fluorinated m-ZrO2(-111), F areal density 18.0 × 10¹⁴ cm⁻², reaction Zr(OCH3)2* + F* + Si(CH3)3(OCH3)(g) → Zr(OCH3)3* + SiF(CH3)3(g) at a top Zr atom (originally bonded to 6 F; already out on the surface, 6.4 Å from its lattice site), 1.33 nm² supercell with the surface rebuilt by HSE06-D3(BJ)//r2SCAN+rVV10 (remark: not checked against measurements; includes a rearrangement of the surface; the surface has many rebuilt forms, and lower ones may exist; the surface is metastable, as it has a lower form) => reaction energy of the ligand's uptake -0.32 eV
(01-12) face of α-AlF3 after addition of one AlF3 formula unit, reaction Al(CF3COO)* + F* + CF3COOH(g) → Al(CF3COO)2* + HF(g) at the added Al atom (originally bonded to 5 F), cell area 1.92 nm² by rev-vdW-DF2//r2SCAN+rVV10 (remark: not checked against measurements; a state may be metastable) => reaction energy of the ligand's uptake -0.72 eV
non-crystalline ZrF4, reaction Zr(CO)* + CO(g) → Zr(CO)2* at a top Zr atom (originally bonded to 6 F), cell area 1.39 nm² by ωB97M-V//r2SCAN+rVV10 (remark: not checked against measurements; one site of one small amorphous model) => reaction energy of the ligand's uptake -0.36 eV
non-crystalline GaF3, reaction Ga* + NH3(g) → Ga(NH3)* at a top Ga atom (originally bonded to 5 F), cell area 1.39 nm² by ωB97M-V//r2SCAN+rVV10 (remark: not checked against measurements; one site of one small amorphous model) => reaction energy of the ligand's uptake -1.59 eV
fluorinated (110) face of rutile-phase SnO2 carrying 9.3 fluorine atoms per square nanometer, reaction Sn* + NH3(g) → Sn(NH3)* at a top Sn atom (originally bonded to 5 O and 1 F), cell area 1.29 nm² by rev-vdW-DF2//r2SCAN+rVV10 (remark: not checked against measurements; a state may be metastable; sensitive to the slab's thickness) => reaction energy of the ligand's uptake -0.92 eV
(01-12) InF3, reaction In(acnac)* + F* + Hacnac(g) → In(acnac)2* + HF(g) (acnac = 4-iminopent-2-en-2-olate) at a top In atom (originally bonded to 6 F), cell area 1.17 nm² by RPBE//r2SCAN+rVV10 (remark: not checked against measurements; a state may be metastable; crowded by its periodic images) => reaction energy of the ligand's uptake 1.04 eV
fluorinated (0001)-oriented alpha-phase Al2O3, fluorine areal density 15.3×10¹⁴ cm⁻², reaction Al(dmae)2* + F* + Hdmae(g) → Al(dmae)3* + HF(g) (dmae = 2-dimethylaminoethoxide) at a top Al atom (originally bonded to 3 O and 3 F), cell area 1.37 nm² by rev-vdW-DF2//r2SCAN+rVV10 (remark: not checked against measurements; a state may be metastable; crowded by its periodic images) => reaction energy of the ligand's uptake 0.65 eV
β-ZrF4(-111), reaction ZrH3* + F* + SiH4(g) → ZrH4* + SiH3F(g) at a top Zr atom (originally bonded to 6 F), 1.80 nm² cell by HSE06-D3(BJ)//r2SCAN+rVV10 (remark: not checked against measurements) => reaction energy of the ligand's uptake 0.31 eV
SrF2(111), reaction Sr(CF3COO)* + F* + CF3COOH(g) → Sr(CF3COO)2* + HF(g) at a top Sr atom (originally bonded to 7 F), 1.29 nm² cell by HSE06-D3(BJ)//r2SCAN+rVV10 (remark: not checked against measurements) => reaction energy of the ligand's uptake -0.18 eV
(10-10) LaCl3, reaction La* + Cl* + CH3SH(g) → La(SCH3)* + HCl(g) at a top La atom (originally bonded to 8 Cl), cell area 1.96 nm² by HSE06-D3(BJ)//r2SCAN+rVV10 (remark: not checked against measurements) => reaction energy of the ligand's uptake 0.28 eV